Simulation summary

crystal & theory & remark & energy relative to the free atom (at the transition state for passing through) [eV] \\
\hline
individual C atom on a defect-free, free-standing trigonal prismatic (1H) MoS2 monolayer & HSE06-D3(BJ) on r2SCAN+rVV10 geometries & r2SCAN+rVV10 missed the one such barrier measured; bonds of the sheet break open; partly strain, at r2SCAN+rVV10's lattice constant & -1.72 \\